Computed values

r²SCAN molecular dynamics gives the recoil ejection of Sb from the surface of clean GaSb(110) (single trajectory, topmost Sb bonded to 3 Ga atoms of the slab and given 7.927 eV of kinetic energy along the outward normal, 1.58 nm² supercell, T = 0 K) a force pulling the Sb back (at 15.53 fs) of 2.28 eV/Å, a force pulling the Sb back (at 32.18 fs) of 3.09 eV/Å, a force pulling the Sb back (at 47.83 fs) of 3.10 eV/Å, a force pulling the Sb back (at 69.57 fs) of 2.28 eV/Å, a force pulling the Sb back (at 95.33 fs) of 1.77 eV/Å and a force pulling the Sb back (at 125.38 fs) of 1.06 eV/Å.